At the vdW-DF3-opt1 level, Ir<sub>2</sub>Si (Fm-3m, cubic) shows a formation energy per atom of -0.43 eV/atom.
At the DFT (r2SCAN) level, VLi<sub>2</sub>RbO<sub>4</sub> (I-42m, tetragonal) shows a formation energy per atom of -2.40 eV/atom.
At the DFT (LDA) level, ZrLi<sub>2</sub>RbKTe<sub>4</sub> (P2, monoclinic) shows a formation energy per atom of -1.03 eV/atom.
At the MS1 level, Er<sub>2</sub>SbO<sub>2</sub> (I4/mmm, tetragonal) shows a formation energy per atom of -2.90 eV/atom.
According to DFT (r2SCAN), YNaK<sub>2</sub>I<sub>6</sub> (R3, rhombohedral) has a formation energy per atom of -1.78 eV/atom.
At the MACE-MPA-0+D3(BJ) (machine-learned potential) level, HfSe<sub>2</sub>IBr (C2, monoclinic) shows a formation energy per atom of -1.17 eV/atom.
According to rev-vdW-DF2, Co3Al2Ge (Cmmm) (remark: doubtful: it includes the strain energy of another functional's geometry) has a formation energy per atom of -0.45 eV/atom.
At the r2SCAN+SOC level, Ta<sub>8</sub>SiC<sub>3</sub> (P-3m1, trigonal) shows a formation energy per atom of -0.41 eV/atom.
According to SCAN, CuRbS (P6<sub>3</sub>/mmc, hexagonal) has a formation energy per atom of -0.81 eV/atom.
According to MS-PBEl, AuNiCa (Imma, orthorhombic) (remark: doubtful: it includes the strain energy of another functional's geometry) has a formation energy per atom of -0.42 eV/atom.
According to PET-OMat-S (machine-learned potential), Ru<sub>6</sub>Zr<sub>2</sub>HfSc<sub>3</sub> (Immm, orthorhombic) has a formation energy per atom of -0.66 eV/atom.
According to DFT (PBEsol), Mo<sub>2</sub>WC<sub>3</sub> (Amm2, orthorhombic) has a formation energy per atom of -0.23 eV/atom.
According to MACE-MPA-0 (machine-learned potential), SnZnBeSiAs<sub>4</sub> (I-4, tetragonal) has a formation energy per atom of -0.17 eV/atom.
According to RPA@r2SCAN, Ti<sub>2</sub>SnO (Cmmm, orthorhombic) has a formation energy per atom of -1.25 eV/atom.
According to SG4, GaK<sub>2</sub>BC<sub>2</sub> (C2/m, monoclinic) has a formation energy per atom of 0.48 eV/atom.
According to BEEF-vdW, GaSb<sub>3</sub>N<sub>3</sub>As (P3m1, trigonal) has a formation energy per atom of 0.38 eV/atom.
According to OFR2, Pt3Mg2Cu (P-3m1) has a formation energy per atom of -0.40 eV/atom.
At the r2SCAN-L level, MoW<sub>2</sub>GeC<sub>4</sub> (P3m1, trigonal) shows a formation energy per atom of 0.48 eV/atom.
According to PET-OMat-S+D3(BJ) (machine-learned potential), defect stannite Ga<sub>2</sub>ZnSe<sub>4</sub> has a formation energy per atom of -0.62 eV/atom.
At the hybrid DFT (HSE06) level, Ga<sub>4</sub>LuY<sub>3</sub> (Cm, monoclinic) shows a formation energy per atom of -0.75 eV/atom.
At the hybrid DFT (HSE06) level, VPd3 (Pm-3m) (remark: doubtful) shows a formation energy per atom of -0.44 eV/atom.
At the MACE-MPA-0 (machine-learned potential) level, CuCdCa<sub>4</sub>O<sub>6</sub> (C2/m, monoclinic) shows a formation energy per atom of -2.25 eV/atom.
At the DFT (r2SCAN) level, CdNa<sub>2</sub>SiS<sub>3</sub>Te (Cm, monoclinic) shows a formation energy per atom of -0.94 eV/atom.
According to r2SCAN+D3(BJ)-ATM, IrNaS<sub>2</sub> (P-3m1, trigonal) has a formation energy per atom of -0.94 eV/atom.
According to DFT (PBEsol), ZnPd<sub>2</sub>Au (I4/mmm, tetragonal) has a formation energy per atom of -0.34 eV/atom.
According to DFT (PBEsol), TiMgNa<sub>2</sub>Te<sub>4</sub> (P2/m, monoclinic) has a formation energy per atom of -0.79 eV/atom.
At the DFT (r2SCAN) level, AgIn5Se8 (P-42m) shows a formation energy per atom of -0.65 eV/atom.
At the PET-OMat-S (machine-learned potential) level, NbW<sub>3</sub>C<sub>4</sub> (P-6m2, hexagonal) shows a formation energy per atom of -0.20 eV/atom.
At the hybrid DFT (HSE06) level, Rh<sub>3</sub>Ca<sub>2</sub>Sb (R-3m, rhombohedral) shows a formation energy per atom of -0.78 eV/atom.
At the PET-OMAD-S (machine-learned potential) level, CuLi<sub>3</sub> (Pmm2, orthorhombic) shows a formation energy per atom of 0.05 eV/atom.
According to DFT (r2SCAN), PtHf<sub>3</sub>Se<sub>6</sub>Te<sub>2</sub> (P2/m, monoclinic) (remark: doubtful: it includes the strain energy of another functional's geometry) has a formation energy per atom of -1.18 eV/atom.
At the rev-vdW-DF2 level, TaMgSb (P4/nmm, tetragonal) shows a formation energy per atom of -0.13 eV/atom.